Simulation summary

Task: estimate the r²SCAN result for interstitial Zn near the interface of amorphous SiO2 on amorphous InGaZnO4 (model 2) (0.7 Å into the amorphous SiO2 from interface 1, bonded to 4 O at charge +2, bonded to 4 O at charge 0) (remark: one site in one model; a metastable level in HSE06; includes a wider rearrangement of the stack; the same calculation in HSE06 missed its lab check).
Answer: ε(+1/0) − E_VBM, a-InGaZnO4 1.19 eV

Task: estimate the TASK result for C replacing O near the interface of an amorphous HfO2 layer on amorphous InGaZnO4 (within non-crystalline InGaZnO4, 1.0 Å from interface no. 2) (remark: one site in one model; a metastable level in HSE06; the glass itself may hold the carrier; includes a wider rearrangement of the stack; the same calculation in HSE06 missed its lab check).
Answer: ε(+5/+4) − E_VBM, a-InGaZnO4 0.90 eV, ε(+3/+2) − E_VBM, a-InGaZnO4 2.15 eV and ε(+1/0) − E_VBM, a-InGaZnO4 2.16 eV

Q: What does r²SCAN give for an O vacancy with 2 N in place of 2 O beside it near the interface of amorphous Al2O3 on amorphous InGaZnO4 (within non-crystalline Al2O3, 0.6 Å from interface no. 1) (remark: one site in one model; one charge is only metastable; involves a charge at which two N have bonded as N2 or its anion; a nearby site is lower; a lower state of another sort isn't counted; the defect moves or rebonds away from this site; includes a wider rearrangement of the stack; an unsure charge correction; the same calculation in HSE06 missed its lab check)?
A: The ε(+5/+4) − E_VBM, a-InGaZnO4 is 1.84 eV.